OH-terminated amorphous Al₂O₃ (7.2 OH nm⁻²), F atom (bonded to Si; accepting an H bond from O; one of 2 alike) of intact adsorbed SiF2, at a coverage of 0.90/nm² by r²SCAN on r²SCAN+rVV10 geometries (remark: one small patch, and a learned potential made the glass; the surface is metastable, as it has a lower form; a bond of the surface opens) -> Bader charge on F in the ground state -0.88 e, QTAIM charge of F in the presence of the core hole, including the hole's charge -0.06 e, adsorbate Bader electron gain in the core-hole state (overstates charge transfer) 0.12, initial-state F 1s CLS range over like atoms (max − min) 0.20 eV
dehydrated amorphous SiO₂ with strained, exposed Si sites and 1.4 free OH/nm², F atom (bonded to B; one of 3 alike) of intact adsorbed BF3, at a coverage of 0.69/nm² by r²SCAN on r²SCAN+rVV10 geometries (remark: one small patch, and a learned potential made the glass; the surface is metastable, as it has a lower form; at best metastable, as a reacted form is lower) -> Bader charge on F in the ground state -0.84 e, QTAIM charge of F in the presence of the core hole, including the hole's charge -0.01 e, adsorbate Bader electron gain in the core-hole state (overstates charge transfer) 0.11, initial-state F 1s CLS range over like atoms (max − min) 0.20 eV
clean (111) surface of copper, F atom (bonded to C; one of 3 alike) of intact adsorbed CF3, at a coverage of 1.14/nm² by r²SCAN on r²SCAN+rVV10 geometries -> Bader charge on F in the ground state -0.69 e, QTAIM charge of F in the presence of the core hole, including the hole's charge 0.02 e, adsorbate Bader electron gain in the core-hole state (overstates charge transfer) 0.41
hexagonal palladium silicide (Pd₂Si) (P6̄2m), F bound to the Si vacancy, the lowest of the inequivalent Si sites, F next to 1 Si, host Si displaced off the lattice sites by r²SCAN -> partial charge on fluorine from Bader analysis -0.88 e, Bader atomic volume of fluorine 10.4 Å3
bare β-Si3N4(10-10), F atom (bonded to Si of the surface) of reacted HF (split into F (on Si) and H (on N)), coverage 0.76 per nm² by r²SCAN on r²SCAN+rVV10 geometries (remark: other products may be lower) -> Bader charge on F in the ground state -0.85 e, QTAIM charge of F in the presence of the core hole, including the hole's charge -0.02 e, adsorbate Bader electron gain in the core-hole state (overstates charge transfer) 0.17
clean (111) surface of aluminum, F atom (in F5Mo; bonded to Mo) of the adsorbed product of the step MoF6 → MoF5* + F*, at a coverage of 0.91/nm² by r²SCAN on r²SCAN+rVV10 geometries (remark: the product may have lower forms; a charge-transfer final state, so the main line may lie higher) -> QTAIM charge of F in the presence of the core hole, including the hole's charge 0.01 e, adsorbate Bader electron gain in the core-hole state (overstates charge transfer) 1.02
an extra F atom in amorphous WN, in one cell, at the highest saddle of the easiest endless path, with nearby atoms W 1.94, N 2.13, W 2.35 Å away by r²SCAN (remark: a learned potential made the glass) -> F net atomic charge (Bader partitioning) -0.74 e, partial atomic volume Ω_F (rough estimate) 11.7 Å3, max. displacement u_max of the host atoms (reached by N) 1.46 Å
OH-terminated m-HfO₂(1̄11) (terminal OH: 2.3 nm⁻², bridging OH: 2.3 nm⁻²), F atom (bonded to B) of intact adsorbed BF3, at a coverage of 0.76/nm² by r²SCAN on r²SCAN+rVV10 geometries -> Bader charge on F in the ground state -0.84 e, QTAIM charge of F in the presence of the core hole, including the hole's charge 0.00 e, adsorbate Bader electron gain in the core-hole state (overstates charge transfer) 0.14